* substitutional Ti on a Mo site at the tetragonal MoSi₂(110)/bcc Ta(110) coincidence interface, A = 1.06 nm² per solute, coincidence lattice of 3:7 surface meshes, azimuthal rotation 24.7°, Ta strained by 1.4% and -3.1%: RPBE (remark: not checked against measurements; an idealized interface, with no sites tried inside the Ta) segregation energy from a substitutional site in bulk MoSi2 (negative if bound) (most stable site) -0.27 eV
* reaction NiCp2* + H* → Ni(Cp)* + CpH* on Ni(111): rev-vdW-DF2 (remark: this method missed its lab check; the path may rise further; only an estimate, as no saddle converged) activation barrier from the separately adsorbed reactants 0.68 eV
* β-Ga2O3 [C2/m], Li on Ga's site next to Sn on Ga's site, charge +1, spin 1, on the Ga site with 4 O at a mean 1.84 Å and the Ga site with 6 O at a mean 2.00 Å, about Cs symmetry, nucleus: Ga with 4 O at 1.82 to 1.86 Å, 3.3 Å from the atom with the most spin: DD-PBE0 on HSE06 geometries (remark: the isotropic part lacks core polarization) isotropic ⁶⁹Ga hyperfine coupling a -14.3 MHz, axial ⁶⁹Ga hyperfine coupling b (A∥ = a + 2b) 0.39 MHz
* 4H-SiC, silicon–phosphorus defect pair (Si_C–P_C), 4H polytype, charge +1, on the C site with 4 Si at 1.88 to 1.90 Å and the C site with 4 Si at 1.89 Å, atom: P with 4 Si at 2.13 to 2.15 Å, part of the defect: HSE06 ΔSCF on r2SCAN geometries (remark: such values missed their lab check, which had only other elements) core-level P 2p binding-energy shift (relative to P on Si's site at charge +1) -3.13 eV
* anatase TiO₂, chromium substituting for titanium (Cr_Ti), N↑ − N↓ equivalent to 2 μB at q = +2 and 1 μB at q = +1: r2SCAN + one-dimensional multiphonon theory with HSE06 coupling (remark: the same atoms are lower as another defect; the spin is unsure; other routes probably dominate; such values missed their lab check badly, and real capture can be far faster) direct multiphonon capture cross-section at 300 K (electron capture at charge +2) 5.1e-19 cm²
* RhCl(PF₃)₂* → RhCl(PF₃)* + PF₃* on Rh(211) precovered with 5.6 Cl atoms/nm², supercell area of 1.78 nm²: r2SCAN+rVV10//rev-vdW-DF2 (remark: the same calculation in rev-vdW-DF2 missed its lab check on clean surfaces' barriers; a bond is so stretched that an adsorbate may be little more than its pieces; an adsorbed state may be short-lived; it may split as it lands; the slab's lower magnetic state isn't used) activation barrier from the adsorbed reactant 0.05 eV
* GaN(101̄0) with one OH on each top Ga and one H on each top N, after 4.1 OH per nm² are replaced by Br, 0.99 nm² supercell: r2SCAN+rVV10 (remark: from a provisional projection) mean Br-Ga ICOHP (added Br bonded to 1 Ga) -6.40 eV, mean Br-Ga bond order ICOBI (added Br bonded to 1 Ga) 0.89
* fragmentation of surface-bound AlH(CH₃)₂ into AlH(CH₃) and CH₃ adsorbates on Al-terminated Al₃Ti(110) after preadsorption of 15.0 × 10¹⁴ F atoms/cm², supercell area of 1.4 nm²: r2SCAN+rVV10//rev-vdW-DF2 (remark: the same calculation in rev-vdW-DF2 missed its lab check on clean surfaces' barriers; the layer has a lower arrangement that the search missed; the barrier may be too high, as the path starts above the reactants' lowest state; the saddle has no imaginary mode on a rigid slab; the surface itself rearranges; the layer rearranges into a higher form than its reference, and a lower one may exist; may include a further rebuilding of the surface; the saddle is mainly another motion than the bond's breaking; it binds differently on the clean surface; the clean surface's value is doubtful) energy of the transition state less that on the clean surface, both relative to the gas 2.17 eV
* theta-Al₂O₃, vacancy–hafnium defect pair (V_O–Hf_Al), charge 0, spin 1/2, on the Al site with 6 O at a mean 1.93 Å and the O site with 3 Al at a mean 1.79 Å, about Cs symmetry, nucleus: Hf with 5 O at 2.07 to 2.27 Å, part of the defect and with the most spin: HSE06 net spin on the atom (in its Voronoi cell) 0.477 electrons, net s spin on the atom (in its PAW sphere) 0.003 electrons, net p spin on the atom (in its PAW sphere) 0.011 electrons, net d spin on the atom (in its PAW sphere) 0.373 electrons
* monoclinic ZrO2 [P21/c], H on O's site, threefold O site, charge -1, no free-carrier scattering, averaged over directions: PBEsol (partly with r2SCAN force constants) + T-matrix and Boltzmann transport (remark: the same calculation in r2SCAN missed its lab check on dopants that give free carriers; the defect's scattering is probably a little low; the change in the bonds probably reaches beyond the atoms calculated; the host's anharmonic force constants fit less well than usual; rough, as an atom is too loosely held to be harmonic; sensitive to a small gap between the defect's levels) lattice thermal conductivity at 300 K (1e17 defects/cm³) 10.7 W/(m K), lattice thermal conductivity at 300 K (1e18 defects/cm³) 10.7 W/(m K), lattice thermal conductivity at 300 K (1e19 defects/cm³) 10.5 W/(m K), lattice thermal conductivity at 300 K (1e20 defects/cm³) 9.07 W/(m K), lattice thermal conductivity at 300 K (1e21 defects/cm³) 5.36 W/(m K)
* Mo₃Al [Pm3̄n, no. 223], Mn solute, chemical potentials bounded by the elemental phases or spontaneous vacancy formation, competing compounds not considered: r²SCAN (remark: this method missed its lab check; this route is in doubt) equilibrium activation energy of diffusion by Mo vacancies, from its most stable site (Mo-rich) 6.78 eV, equilibrium activation energy of diffusion by Mo vacancies, from its most stable site (Al-rich) 5.98 eV
* added Ti atom in a-SiCN:H (H content 21 at.%), for q = +1, averaged over cells with only the lowest-energy site of each counted: r²SCAN (remark: this method missed its lab check; the glass is a bond-switching model; the guest binds to a flaw of the glass in some cells) distance from Ti to its nearest atom 1.97 Å